{"compound": "Fe₅Si₃", "space_group": "P6₃/mcm", "system": "antimony-for-iron substitution (15-fold site), 1 out of 20", "method": "DFT-LDA", "mean density of states in a window of roughly ±0.4 eV centred on EF [states/eV per atom]": 0.973, "spin polarisation in the vicinity of the Fermi level [%]": -28.60, "maximum local spin moment [μB]": 1.693}
{"compound": "La₂₆As₁₃Te₁₁Br₂", "space_group": "P1", "system": "small pair separation", "method": "hybrid DFT (HSE06)", "mean density of states in a window of roughly ±0.4 eV centred on EF [states/eV per atom]": 0.438}
{"compound": "Sc₄AgZn₂Al", "space_group": "R3̄m", "system": "neutral zinc vacancy, supercell of 32 atoms", "method": "optB88-vdW", "mean density of states in a window of roughly ±0.4 eV centred on EF [states/eV per atom]": 0.910}
{"compound": "Ba₂CuGa₃Al₄", "space_group": "C222", "system": "thallium-for-gallium substitution (5-fold site), 1 out of 9", "method": "HSEsol", "mean density of states in a window of roughly ±0.4 eV centred on EF [states/eV per atom]": 0.292}
{"compound": "L12 Fe₃Ga", "system": "lead-for-iron substitution, 1 out of 24", "method": "hybrid DFT (HSE06)", "remark": "doubtful: the cells may differ in a second way, such as a distortion that only some of them made, so their differences needn't come from the stated change", "mean density of states in a window of roughly ±0.4 eV centred on EF [states/eV per atom]": 0.321, "spin polarisation in the vicinity of the Fermi level [%]": -30.12, "total spin magnetic moment of the cell [μB]": 66.65, "maximum local spin moment [μB]": 3.175}
{"compound": "LaMn₂BSi₂", "space_group": "P4/mmm", "system": "aluminum-for-silicon substitution, 1 out of 8", "method": "DFT (r2SCAN)", "remark": "doubtful", "mean density of states in a window of roughly ±0.4 eV centred on EF [states/eV per atom]": 0.370, "spin polarisation in the vicinity of the Fermi level [%]": -0.75, "total spin magnetic moment of the cell [μB]": 7.624}
{"compound": "HfRhNi₄", "space_group": "F4̄3m", "system": "silver-for-rhodium substitution, 1 out of 4", "method": "hybrid DFT (HSE06)", "mean density of states in a window of roughly ±0.4 eV centred on EF [states/eV per atom]": 0.583}
{"compound": "Ti₁₀Sn₇", "space_group": "P3̄1m", "system": "vanadium-for-titanium substitution (14-fold site), 1 out of 20", "method": "DFT (PBEsol)", "mean density of states in a window of roughly ±0.4 eV centred on EF [states/eV per atom]": 0.857}
{"compound": "CaIrInGa2Al", "space_group": "Pmma", "system": "Sr substituting for Ca, 1 in 4", "method": "DFT (r2SCAN)", "mean density of states in a window of roughly ±0.4 eV centred on EF [states/eV per atom]": 0.252}
{"compound": "Ba3Pt7Cu2", "space_group": "R-3m", "system": "neutral Pt vacancy (7-fold site), 36-atom cell", "method": "r2SCAN+SOC", "mean density of states in a window of roughly ±0.4 eV centred on EF [states/eV per atom]": 0.422}
{"compound": "chromium gallium carbide MAX phase", "space_group": "P6₃/mmc", "system": "zirconium-for-gallium substitution, Zr doping level: 12.5%", "method": "hybrid DFT (HSE06)", "mean density of states in a window of roughly ±0.4 eV centred on EF [states/eV per atom]": 0.391}
{"compound": "gold (Au)", "system": "substitutional sodium atom, 1 out of 27", "method": "v2-sregTM", "remark": "doubtful", "mean density of states in a window of roughly ±0.4 eV centred on EF [states/eV per atom]": 0.286}
{"compound": "Mg₄Rh₈AlSi₃", "space_group": "Pm3̄m", "method": "DFT (PBEsol)", "mean density of states in a window of roughly ±0.4 eV centred on EF [states/eV per atom]": 0.238, "Hill-averaged shear modulus GH [GPa]": 98.46, "Hill Young's modulus EH [GPa]": 252.5, "maximum phonon frequency at Γ (simulation cell) [cm-1]": 410.6, "enthalpy of mixing ΔH_mix from the Fm3̄m end members MgRh₂Si and MgRh₂Al [meV/atom]": -25.98, "Voigt-Reuss-Hill Poisson ratio ν_VRH": 0.282}
{"compound": "Sr2CuO2Cl2", "space_group": "I4/mmm", "method": "DFT (PBEsol)", "mean density of states in a window of roughly ±0.4 eV centred on EF [states/eV per atom]": 0.133}
{"compound": "zirconium monosulfide (ZrS)", "space_group": "P4/nmm", "system": "magnesium-for-zirconium substitution, Mg doping level: 25%", "method": "BEEF-vdW", "mean density of states in a window of roughly ±0.4 eV centred on EF [states/eV per atom]": 0.344}
{"compound": "NbMoAlC", "space_group": "P6₃mc", "system": "neutral aluminum vacancy, supercell of 32 atoms", "method": "DFT (r2SCAN)", "mean density of states in a window of roughly ±0.4 eV centred on EF [states/eV per atom]": 0.429}
{"compound": "Zr3Ti2N5", "space_group": "I4/mmm", "method": "DFT (PBEsol)", "mean density of states in a window of roughly ±0.4 eV centred on EF [states/eV per atom]": 0.400}
{"compound": "Zr3N2S", "space_group": "P63/mmc", "system": "Se substituting for S, 1 in 6", "method": "DFT (r2SCAN)", "mean density of states in a window of roughly ±0.4 eV centred on EF [states/eV per atom]": 0.286}
{"compound": "La₂AsSe", "space_group": "Pmmn", "method": "hybrid DFT (HSE06)", "mean density of states in a window of roughly ±0.4 eV centred on EF [states/eV per atom]": 0.304}
{"compound": "ordered Ga₀.₇Al₀.₃", "space_group": "P1̄", "system": "germanium-for-gallium substitution (site 4 of 4), 1 out of 28", "method": "DFT (r2SCAN)", "remark": "doubtful: the cells may differ in a second way, such as a distortion that only some of them made, so their differences needn't come from the stated change", "mean density of states in a window of roughly ±0.4 eV centred on EF [states/eV per atom]": 0.349}
{"compound": "hafnium digermanide (HfGe₂)", "space_group": "C2/c", "system": "zirconium-for-hafnium substitution, 1 out of 10", "method": "r2SCAN+SOC", "mean density of states in a window of roughly ±0.4 eV centred on EF [states/eV per atom]": 0.268}
{"compound": "Zr5Si2As", "space_group": "Fmmm", "system": "Nb substituting for Zr (4-fold site), 1 in 20", "method": "DFT (PBEsol)", "mean density of states in a window of roughly ±0.4 eV centred on EF [states/eV per atom]": 0.763}
{"compound": "ordered AuCu₂Mg₀.₅Zn₀.₅", "space_group": "C222", "method": "DFT (PBEsol)", "mean density of states in a window of roughly ±0.4 eV centred on EF [states/eV per atom]": 0.293, "Hill-averaged shear modulus GH [GPa]": 38.57, "Hill Young's modulus EH [GPa]": 105.9, "maximum phonon frequency at Γ (simulation cell) [cm-1]": 302.7, "enthalpy of mixing ΔH_mix from the I4̄m2 end members AuCu₂Zn and AuCu₂Mg [meV/atom]": 5.239, "Voigt-Reuss-Hill Poisson ratio ν_VRH": 0.373}
{"compound": "TiCr", "space_group": "P6₃/mmc", "system": "iron-for-chromium substitution, 1 out of 18", "method": "HISS", "remark": "doubtful: the cell isn't fully relaxed", "mean density of states in a window of roughly ±0.4 eV centred on EF [states/eV per atom]": 0.598}